Calculated properties

* ordered Cd<sub>0.5</sub>Mg<sub>0.5</sub>S<sub>0.5</sub>Se<sub>0.5</sub> (Pmm2, No. 25): SG4 lowest Γ-point phonon frequency excluding acoustic modes (imaginary reported as negative) 60.65 cm⁻¹, direction-averaged optical dielectric constant 5.487, n<sub>∞</sub> (orientational average) 2.342
* RuAl2 (I4/mmm), +2.25% uniaxial strain along [001], other dimensions held: DFT (r2SCAN) lowest Γ-point phonon frequency excluding acoustic modes (imaginary reported as negative) 242.3 cm⁻¹
* MgAg2TiS4 (I-42m): SevenNet-l3i5 (machine-learned potential) lowest Γ-point phonon frequency excluding acoustic modes (imaginary reported as negative) 51.39 cm⁻¹
* EuCuSF (P4/nmm, No. 129): HSE12s lowest Γ-point phonon frequency excluding acoustic modes (imaginary reported as negative) 66.53 cm⁻¹
* ordered Ba<sub>2</sub>Zn<sub>0.5</sub>Cd<sub>0.5</sub> (Cmmm, No. 65), -4.5% biaxial strain in the (001) plane: PET-OMat-S (machine-learned potential) lowest Γ-point phonon frequency excluding acoustic modes (imaginary reported as negative) 27.92 cm⁻¹
* ScInS<sub>2</sub> (P6<sub>3</sub>/mmc, No. 194), -4.5% biaxial strain in the (0001) plane, other dimensions held: hybrid DFT (HSE06) lowest Γ-point phonon frequency excluding acoustic modes (imaginary reported as negative) 35.60 cm⁻¹
* HfPtNiZn (F-43m, No. 216), -1% biaxial strain in the (111) plane: hybrid DFT (HSE06) lowest Γ-point phonon frequency excluding acoustic modes (imaginary reported as negative) 96.53 cm⁻¹
* Na<sub>2</sub>Hf<sub>2</sub>O<sub>5</sub> (C2/m, No. 12), +1.5% uniaxial strain along [100], other dimensions held: DFT (r2SCAN) lowest Γ-point phonon frequency excluding acoustic modes (imaginary reported as negative) 41.33 cm⁻¹, direction-averaged optical dielectric constant 2.890, n<sub>∞</sub> (orientational average) 1.700
* KCo<sub>2</sub>As<sub>2</sub> (I4/mmm, No. 139): PET-OMat-S (machine-learned potential) lowest Γ-point phonon frequency excluding acoustic modes (imaginary reported as negative) 101.4 cm⁻¹
* MgInAlO<sub>4</sub> (Imma, No. 74): hybrid DFT (HSE06) lowest Γ-point phonon frequency excluding acoustic modes (imaginary reported as negative) 110.1 cm⁻¹
* rhombohedral antimony(III) telluride, -1.6% uniaxial strain along [1-100]: r²SCAN+D3(BJ) lowest Γ-point phonon frequency excluding acoustic modes (imaginary reported as negative) 47.93 cm⁻¹
* BaAgP (I4<sub>1</sub>md, No. 109): DFT (r2SCAN) lowest Γ-point phonon frequency excluding acoustic modes (imaginary reported as negative) 62.72 cm⁻¹, orientation-averaged phonon thermal conductivity at room temperature 2.803 W/(m·K), κ<sub>ph</sub>(300 K) perpendicular to the c axis 2.956 W/(m·K), c-axis lattice thermal conductivity at room temperature 2.496 W/(m·K), κ<sub>l</sub>,avg (300 K, no isotope scattering) 2.817 W/(m·K)